Calculated properties

compound & symmetry & case & functional & remark & result \\
\hline
TiTaO4 & Cmmm & - & PBE & - & electronic density of states near the Fermi level (within about 0.2 eV) 0.536 states/eV per atom; spin polarisation of the electronic states near the Fermi level 41.29 %; largest local spin magnetic moment μ_spin 0.347 Bohr magnetons \\
Na2Zn3Te4 & P-43m & -0.5% biaxial strain in the (111) plane & LDA & - & hole effective mass (harmonic mean over directions) 0.231 m₀; E_strained − E_unstrained 0.176 meV per atom; average in-plane normal stress (+ tensile, − compressive) -0.167 GPa \\
PbPtF6 & R-3m & - & PBE & - & volume per atom 14.4 A^3/atom \\
Ga4Al2N3As3 & P3m1 & - & PET-MAD-S 1.6 (machine-learned potential) & - & formation energy per atom -0.41 eV atom⁻¹ \\
WMo3S8 & Pm & - & MACE-MPA-0 (machine-learned potential) & doubtful: it includes the strain energy of another functional's geometry & formation energy per atom -0.67 eV atom⁻¹ \\
SnCl4 & P2/c & +2.4% biaxial strain in the (001) plane & PBE+D3(BJ) & - & m_e* 0.82 m₀ \\
Cu2TaNbS6 & Pmc2_1 & - & PBE & - & cell length a 3.519 Å; unit-cell edge length b 11.98 Å; c 9.622 Å; theoretical density 4.857 g/cm3; mean nearest-neighbour distance 2.292 Å; shortest Ta nearest-neighbour distance 2.297 Å \\
Ta2Mo4CN5 & P3m1 & +2% biaxial strain in the (0001) plane & PBE & - & electronic density of states near the Fermi level (within about 0.4 eV) 0.416 states/eV per atom; E_strained − E_unstrained 16.01 meV per atom; average in-plane normal stress (+ tensile, − compressive) 12.04 GPa \\
lutetium oxyiodide (LuOI) & P4/nmm & (001) biaxial strain, ε = -1% & PBE+D3(BJ) & - & E_strained − E_unstrained 2.485 meV per atom; average in-plane normal stress (+ tensile, − compressive) -1.693 GPa \\
Li2CoC2O6 & Fdd2 & - & PBE+U & - & cell length a 11.47 Å; unit-cell edge length b 16.30 Å; c 5.352 Å \\
Sc2PbSnO6 & Pmm2 & - & SevenNet-l3i5 (machine-learned potential) & - & lowest zone-center optical phonon frequency (negative if imaginary) -220.4 cm⁻¹ \\
Pt3SSe5 & - & sheet & LDA & doubtful & E_vac − E_CBM 4.49 eV \\
PbHg4SeTe4 & R3m & - & PBEsol & - & volume per atom 35.4 A^3/atom \\
Ca2TiCrO6 & P4/mmm & - & PET-OMat-S (machine-learned potential) & - & lowest zone-center optical phonon frequency (negative if imaginary) -103.5 cm⁻¹ \\
MnP-type nickel germanide & - & (010) biaxial strain, ε = -1% & PBE & - & electronic density of states near the Fermi level (within about 0.2 eV) 0.313 states/eV per atom; average in-plane normal stress (+ tensile, − compressive) -1.496 GPa \\
CrMn3O8 & C2/m & uniaxial [001] strain of -1.6% & PBE & - & d_max from Cr to its first coordination shell 1.901 Å; average strain perpendicular to the loading direction 0.642 % \\
Ba2ZrSnO6 & Fm-3m & - & PBEsol & - & lowest zone-center optical phonon frequency (negative if imaginary) 17.61 cm⁻¹; ⟨ε_∞⟩ 4.648; zero-frequency electronic refractive index (directional average) 2.156; refractive index difference n_e − n_o 0.000 \\
Hf2SSe2Te & - & sheet, +0.8% in-plane biaxial strain & PBEsol & - & mean nearest-neighbour distance 2.624 Å; height difference Δz between the highest and lowest atoms 3.433 Å; shortest Hf nearest-neighbour distance 2.524 Å; d_max from Hf to its first coordination shell 2.884 Å \\
In2GaAlO6 & R3 & - & PBEsol & - & hole effective mass (harmonic mean over directions) 1.911 m₀; Hill-averaged shear modulus G_H 82.88 GPa; Young's modulus (Voigt–Reuss–Hill average) 217.6 GPa; elastic stiffness constant C11 338.0 GPa; elastic stiffness constant C12 157.1 GPa \\
Ga2O2Se & I4/mmm & - & MACE-MPA-0 (machine-learned potential) & without LO-TO splitting & maximum zone-center phonon frequency (no LO-TO splitting) 651 cm⁻¹ \\
CrMnP2S6 & C2 & (001) biaxial strain, ε = +1% & LDA & - & largest local spin magnetic moment μ_spin 3.775 Bohr magnetons \\
LiScMn2O4 & P4/mmm & - & optB88-vdW & not the ground state; doubtful: it includes the strain energy of another functional's geometry & formation energy per atom -2.38 eV atom⁻¹ \\
TaNbP2 & Pmc2_1 & - & PET-OMat-S (machine-learned potential) & - & volume per atom 16.1 A^3/atom \\
magnesium hafnate (MgHfO3) & R3c & - & HSEsol & - & calculated lowest direct bandgap 6.740 eV \\